Computed values

Calculations on Pt3RhY4 [Pmm2, No. 25] with r²SCAN yield an elastic constant C44 of 49.2 GPa, an elastic constant C55 of 29.2 GPa and an elastic constant C66 of 43.6 GPa. Calculations on Bi4CaSr5 [C2/m, No. 12] with r²SCAN+rVV10 yield an elastic constant C44 of 13.6 GPa, an elastic constant C55 of 6.1 GPa, an elastic constant C66 of 19.4 GPa, an elastic constant C15 of 5.2 GPa, an elastic constant C25 of -1.6 GPa and an elastic constant C35 of 0.3 GPa. With r²SCAN+rVV10, we obtain for köttigite (Zn3(AsO4)2·8H2O) an elastic constant C44 of 28.1 GPa, an elastic constant C55 of 41.4 GPa, an elastic constant C66 of 21.7 GPa, an elastic constant C15 of 12.8 GPa, an elastic constant C25 of -2.7 GPa and an elastic constant C35 of 5.9 GPa. Calculations on Tl3SbS4 [P-1, No. 2] with r²SCAN+rVV10 yield an elastic constant C24 of -1.3 GPa, an elastic constant C25 of 0.2 GPa, an elastic constant C26 of 3.0 GPa, an elastic constant C34 of 2.1 GPa, an elastic constant C35 of 0.6 GPa and an elastic constant C36 of -0.6 GPa. Calculations on RuPtCa2O6 [C2/m, No. 12] with r²SCAN yield an elastic constant C46 of -22.8 GPa. With r²SCAN, we obtain for NaEuAsS4 [Ama2] an elastic constant C11 of 53.7 GPa, an elastic constant C12 of 15.9 GPa, an elastic constant C13 of 28.1 GPa, an elastic constant C22 of 55.1 GPa, an elastic constant C23 of 17.2 GPa and an elastic constant C33 of 63.8 GPa. With r²SCAN+rVV10, we obtain for La5AsS4 [I4/mmm, No. 139] an elastic constant C11 of 140 GPa, an elastic constant C12 of 85.0 GPa, an elastic constant C13 of 24.9 GPa, an elastic constant C33 of 202 GPa, an elastic constant C44 of 26.4 GPa and an elastic constant C66 of 89.4 GPa. With r²SCAN, we obtain for Nb3InLiCl9 [P-1, No. 2] an elastic constant C24 of -0.3 GPa, an elastic constant C25 of -1.1 GPa, an elastic constant C26 of -0.6 GPa, an elastic constant C34 of 2.8 GPa, an elastic constant C35 of 1.6 GPa and an elastic constant C36 of 2.1 GPa.